Simulation summary

Pt(111)/m-HfO₂(010)/Pt(111) MIM stack, Pt atom (bonded to 1 F at 2.24 Å and 9 Pt at 2.65 to 3.02 Å; bonded to the added F; 0.3 Å into the electrode from the electrode's outer plane) at interstitial F (1.9 Å into the monoclinic HfO2(010) from the electrode's outer plane) in a stack by LAK ΔSCF on r2SCAN geometries (remark: atoms' shifts narrowly missed their lab check; one small model of the interface) → Pt 4f core-electron binding energy (CEBE) minus its mean inside the electrode without the defect -0.03 eV